Compound	Space group	System	Functional	Calculated minimum vertical band gap [eV]
CsSnSe3	P-1	-	HSE06	2.235
ordered In₀.₂₅Ga₀.₂₅Al₀.₅P₀.₅Sb₀.₅(010) slab	Cm	10.4 Å thick	PBEsol	0.836
Ba₂PI	R3̄m	-	HSE06	2.006
ordered In₀.₂Al₀.₈As₀.₄Sb₀.₆	Cm	-	rMS-RPBEl	1.148